## Ba1 La1 Zn2 (P4/mmm)
r2SCAN meta-GGA results
elastic constant (C11): 57.0 GPa
elastic constant (C12): 23.9 GPa
elastic constant (C13): 19.8 GPa
elastic constant (C33): 64.9 GPa
elastic constant (C44): 20.9 GPa
elastic constant (C66): 27.3 GPa

## In1 S6 Sb3 (P2_1/m)
r2SCAN+rVV10 results
elastic constant (C46): 0.6 GPa